DFT (LDA) predicts that parascandolaite (potassium magnesium trifluoride) has a heat of formation of -3.54 eV atom⁻¹.